According to SevenNet-l3i5 (machine-learned potential), Al2CO (space group R3m) has a Hill shear modulus of 61.56 GPa, a VRH Young's modulus of 162.2 GPa, an elastic stiffness c11 of 260.6 GPa, an elastic stiffness c12 of 119.9 GPa, an elastic stiffness c13 of 89.68 GPa and an elastic stiffness c33 of 224.7 GPa.